formula, symmetry, case, theory, result
Al₃RuTi₂, "I4̄m2, No. 119", -, LDA, density of states within about 0.4 eV of the Fermi level 0.548 states/eV per atom
W₂NbTaSe₈, "Pmm2, No. 25", -, PBE+D3(BJ), density of states within about 0.4 eV of the Fermi level 0.377 states/eV per atom
Ir₂RuWO₈, "Pmmm, No. 47", "biaxial ε∥ = -3%, (001) plane", PBE, "density of states within about 0.4 eV of the Fermi level 0.461 states/eV per atom; energy relative to the unstrained cell 44.27 meV/atom; mean in-plane stress, positive in tension -22.39 GPa"
W₃NbSe₈, "P6̄m2, No. 187", in the NbW₃S₈ lattice, rev-vdW-DF2, density of states within about 0.4 eV of the Fermi level 0.234 states/eV per atom
CoRhV₂Ge₂, "Pmn2₁, No. 31", -, PBEsol, density of states within about 0.4 eV of the Fermi level 0.936 states/eV per atom
ordered Ge₀.₅Si₄.₅C₂, "Cm, No. 8", "biaxial ε∥ = +0.5%, (100) plane", r2SCAN, "density of states within about 0.4 eV of the Fermi level 0.075 states/eV per atom; energy relative to the unstrained cell 0.642 meV/atom; mean in-plane stress, positive in tension 1.539 GPa"
Zr2TiN3, P21/m, +2% biaxial strain in the (010) plane, PBEsol, "density of states within about 0.4 eV of the Fermi level 0.372 states/eV per atom; energy relative to the unstrained cell 13.64 meV/atom; mean in-plane stress, positive in tension 9.634 GPa"
Ga₂In₃AsN₆, "P3m1, No. 156", -, PBE, density of states within about 0.4 eV of the Fermi level 0.072 states/eV per atom